PBE+D3(BJ) run on In9Ga3Se9Te2S in P31m, #157 finished: formation energy referenced to the P3m1 phases of In3GaSe3S and In3GaSe3Te = -4.360 meV/atom